Calculated properties

According to r²SCAN, Sc2MnSnC (P4/mmm) has a DOS at E_F with SOC of 0.18 per eV per atom.